Calculated properties

With r2SCAN+U, we obtain for K2PuBr6 (No. 12) a net spin moment of 0.0 μB per atom. Calculations on BiWO2 (No. 166) with r2SCAN+U yield a net spin moment of 0.0 μB per atom. Calculations on K3Sr2MoO6 (No. 12) with r2SCAN+U yield a net spin moment of 0.0 μB per atom. Calculations on Mn2Rh3Sb (No. 164) with DFT-r2SCAN yield a net spin moment of 1.7 μB per atom. Calculations on GaCr3VTe8 (R3m) with r2SCAN+rVV10 yield a net spin moment of 0.8 μB per atom. With DFT-r2SCAN, we obtain for FeRh5Pd2 (No. 139) a net spin moment of 0.7 μB per atom. With DFT-r2SCAN, we obtain for ScTi2Zn2 (No. 12) a net spin moment of 0.0 μB per atom. With r2SCAN+rVV10, we obtain for RbBa2PuBr8 (No. 47) a net spin moment of 0.4 μB per atom.